Calculated properties

FrAg2CuS2 (C2/m) by DSH → computed band gap 3.8 eV
half-Heusler ErAuSn, (110) surface, slab thickness = 4.7 Å by r²SCAN → computed band gap 0.0 eV
BaAgF₅ (P-1) by r²SCAN → computed band gap 1.6 eV
NiCu2 (P-3m1), (0001) surface, 12.2 Å film by r²SCAN → computed band gap 0.0 eV
In₆AlGaSe₆S₂ (P1) by HSE06+D3 → computed band gap 1.6 eV
InAlPSb (Cc), (010) surface, slab thickness = 8.5 Å by HSE → computed band gap 1.7 eV
Sr2MgBi2 (Cmc21), (100) surface, 7.3 Å film by GGA-PBEsol (remark: doubtful: the gap is so narrow that the bands may be crossed or inverted) → computed band gap 0.1 eV
SrMg₂InGe (I4mm) by HSE → computed band gap 0.0 eV
CaZn₂GaAl (I-4m2), (100) surface, slab thickness = 10.1 Å by HSE → computed band gap 0.0 eV
Ca2RhN2 (I4/mmm) by HSE → computed band gap 0.0 eV
MgZnBi (C2/m), sheet, 3 layers by LDA → computed band gap 0.0 eV
Sr₃Bi₂ (R-3c), (0001) surface, slab thickness = 10.8 Å by HSE → computed band gap 0.5 eV
HgZn₂S₂Te (Imm2), (100) surface, slab thickness = 4.0 Å by r²SCAN → computed band gap 2.4 eV
W₂V₂S₅Te₃ (Pm) by HSE06+D3(BJ) → computed band gap 0.0 eV
V6Ga2C, (101) film, about 9 Å thick (on the ordered crystal's own axes), with Nb for the outermost V by GGA-PBEsol → computed band gap 0.0 eV
NaLiTe (P4/nmm), (100) surface, slab thickness = 6.7 Å by HSE → computed band gap 2.4 eV
Pd₆SnTe₂ (I4mm) by r²SCAN → computed band gap 0.0 eV
HfZr₂Co₃ (P-3m1), (10-10) surface, slab thickness = 11.5 Å by HSE → computed band gap 0.0 eV
Mg₅MnPt₆ (Immm) by r²SCAN → computed band gap 0.0 eV
PrNiON (Pmmm) by HSE → computed band gap 0.0 eV
FeSn₄ (P4/mcc) by r²SCAN → computed band gap 0.0 eV
YNiAl2 (Cmmm), (100) surface, 4.2 Å film by HSE → computed band gap 0.0 eV
Sc₅SnTe₅ (C2/m), (100) surface, slab thickness = 12.2 Å by HSE12s → computed band gap 0.0 eV
La₆In₂Sb (P-62m), (10-10) surface, slab thickness = 7.5 Å by v2-sregTM → computed band gap 0.0 eV